Simulation summary

PtAl<sub>2</sub> (Fm-3m), manganese replacing aluminum (Mn<sub>Al</sub>) by PBEsol on r2SCAN geometries (remark: not checked against measurements) => Mn impurity formation energy, referenced to bulk Mn and bulk Al 1.61 eV
NiAl (Pm-3m), vanadium replacing aluminum, chemical-potential range limited by precipitation of the pure elements or by vacancies forming spontaneously, without other compounds as competing phases by r2SCAN (remark: not checked against measurements) => solution energy of V under Ni-rich conditions, relative to bulk V -0.04 eV, solution energy of V under Al-rich conditions, relative to bulk V 1.01 eV
WN (Pm-3m), Cl trapped at a vacancy of N, Cl next to 4 W and 8 N, including the vacancy's formation, Cl taken from HCl with release of H2, removed N referred to the pure element by RPBE on rescaled r2SCAN geometries (remark: not checked against measurements) => solution energy without ZPE correction 3.79 eV, heat of solution with the ZPE correction calculated in r2SCAN 3.81 eV
TiTaN<sub>2</sub> (I4<sub>1</sub>/amd), palladium replacing titanium (Pd<sub>Ti</sub>), atomically ordered alloy by PBEsol on r2SCAN geometries (remark: not checked against measurements) => Pd impurity formation energy, referenced to bulk Pd and bulk Ti 5.36 eV
RuAl (Pm-3m), niobium replacing aluminum (Nb<sub>Al</sub>), chemical-potential range limited by precipitation of the pure elements or by vacancies forming spontaneously, without other compounds as competing phases by PBEsol on r2SCAN geometries (remark: not checked against measurements) => solution energy of Nb under Ru-rich conditions, relative to bulk Nb -1.38 eV, solution energy of Nb under Al-rich conditions, relative to bulk Nb -0.12 eV
NbC (Fm-3m), boron at an interstitial site (B<sub>i</sub>), most favorable B site, 3 C + 1 Nb coordination, μ_B = μ(α-rhombohedral B) by PBEsol on rescaled r2SCAN geometries (remark: not checked against measurements; the defect's cell may have distorted, which slightly raises its energy) => solution energy without ZPE correction 3.13 eV
an extra Li atom in amorphous ZrB2, relaxed from the largest voids, mean over sites by RPBE on r2SCAN geometries (remark: not checked against measurements; a learned potential made the glass) => solution energy with respect to elemental bulk Li 0.33 eV
TiSi (Pnma), rhenium at an interstitial site (Re<sub>i</sub>) by r2SCAN (remark: not checked against measurements; it pushes an atom of Si off its site) => Re defect formation energy (reference: elemental bulk Re) 5.08 eV